## magnetoplumbite-type CaAl12O19, p-type carriers
r2SCAN with spin–orbit coupling results
thermoelectric power (TEP) at room temperature with doping of 1e+18 per cubic centimetre: 569 uV/K
thermoelectric power (TEP) at room temperature with doping of 1e+19 per cubic centimetre: 371 uV/K
thermoelectric power (TEP) at room temperature with doping of 1e+20 per cubic centimetre: 173 uV/K
thermoelectric power (TEP) at room temperature with doping of 1e+21 per cubic centimetre: 15 uV/K

## monoclinic Ca5NbN5 in Cm
r²SCAN results
maximum longitudinal piezoelectric modulus e: 0.57 C/m²
max. longitudinal piezo coefficient d: 7.0 pC/N
largest shear component of the piezoelectric strain tensor: 10.9 pC/N
magnitude of the piezoelectric charge constant under hydrostatic pressure: 1.3 pC/N
max. longitudinal piezo voltage constant g: 48.0 mV m/N
largest squared thickness coupling factor: 1.6 %

## orthorhombic Ba5In4Te4S7 in Imm2, T = 600 K
r2SCAN+rVV10 results
intragranular κ_lat along the a axis (grain size 100 nm): 0.99 W/(m K)
phonon thermal conductivity in the b direction inside one 100 nm grain: 0.41 W/(m K)
lattice thermal conductivity κ_L of an individual 100 nm crystallite along the c axis: 0.48 W/(m K)

## CuGaSiSe4 in I-4
r²SCAN results
averaged Cu self-IFC: 62 N/m
averaged Ga self-IFC: 151 N/m
averaged Si self-IFC: 235 N/m
averaged Se self-IFC: 143 N/m

## D03 Fe3Ga in Fm-3m
GGA-PBEsol results
electrical resistivity at 300 K: 12.0 micro-ohm cm

## monoclinic Sc2GeTe4 in C2/m, electrons as charge carriers
HSE06 with spin–orbit coupling results
highest power factor normalised by the relaxation time at room temperature: 15 ×10¹⁰ W/(m K² s)
highest power factor normalised by the relaxation time at 600 K: 35 ×10¹⁰ W/(m K² s)
highest power factor normalised by the relaxation time at 900 K: 53 ×10¹⁰ W/(m K² s)

## tetragonal LaCdSbO in P4/nmm
r²SCAN results
one-dimensional r.m.s. amplitude of vibration of lanthanum atoms at 298 K: 0.089 Å
one-dimensional r.m.s. amplitude of vibration of cadmium atoms at 298 K: 0.120 Å
one-dimensional r.m.s. amplitude of vibration of antimony atoms at 298 K: 0.106 Å
one-dimensional r.m.s. amplitude of vibration of oxygen atoms at 298 K: 0.095 Å

## cubic RhPSe in P213
HSE06 with spin–orbit coupling results
electrical conductivity per relaxation time σ/τ of the undoped material at 900 K: 0.00055 ×10¹⁸ per Ω m s